| crystal | theory | remark | transition-state energy relative to the adsorbed reactant [eV] |
|---|---|---|---|
| surface reaction SiH2F* → SiHF* + H* over ZrSi2(021), Si-terminated, axes c < a < b | rev-vdW-DF2 | this method missed its lab check | 0.54 |